First-principles data

| Crystal | Space group | Case | Theory | Remark | Result |
|---|---|---|---|---|---|
| beta-trisilicon tetranitride | - | N vacancy defect next to a P-for-Si substitution (VN–PSi), N site with Si coordination number 3 and average bond distance 1.74 Å, supercell moment 0 μB for charge -2, 1 μB for charge -3 | r²SCAN + one-dimensional multiphonon theory with HSE06 coupling | it has rearranged away from the named sites; the repulsion is overstated; such values missed their lab check badly, and real capture can be far faster | electron-capture cross section of the -2 charge state at 300 K, direct multiphonon process 4.3e-20 cm² |
| α-aluminium oxide | #167 | Be-for-Al substitution (BeAl), spin-polarized, total moment 3 μB at charge state +2 and 2 μB at charge state +1 | DD-r²SCAN + one-dimensional multiphonon theory with HSE06 coupling | the spin is unsure; the carrier changes its orbital on the way; such values missed their lab check badly, and real capture can be far faster | direct multiphonon-emission cross section for valence-band hole capture at 300 K, q = +1 2.2e-17 cm² |